Computed values

Crystal & System & Theory & Result \\
\hline
copper (111) (clean starting surface, added bromine coverage 9.1 nm⁻²) & recoil ejection of Br from the surface, kick along the outward normal to the Br atom, which has 1 Br-Cu bond to the surface and is outermost, 0.66 nm² cell at 0 K, one trajectory after a recoil of 2.922 eV & r2SCAN molecular dynamics & E_⊥(Br) at t = 22.33 fs 2.32 eV; E_⊥(Br) at t = 42.46 fs 1.70 eV; E_⊥(Br) at t = 71.3 fs 1.10 eV; E_⊥(Br) at t = 106.13 fs 0.70 eV; E_⊥(Br) at t = 147.98 fs 0.46 eV \\
initially clean asymmetric-dimer Si(100)-p(2×2) with HBr added to a coverage of 5.1 × 10¹⁴ cm⁻² & recoil ejection of Br from the surface, kick along the outward normal to the Br atom, which has 1 Br-Si bond to the surface and is outermost, 1.18 nm² cell at 0 K, one trajectory after a recoil of 5.062 eV & r2SCAN molecular dynamics & E_⊥(Br) at t = 16.19 fs 4.14 eV; E_⊥(Br) at t = 33.79 fs 2.95 eV; E_⊥(Br) at t = 53.59 fs 1.97 eV; E_⊥(Br) at t = 79.99 fs 1.10 eV; E_⊥(Br) at t = 112.99 fs 0.73 eV \\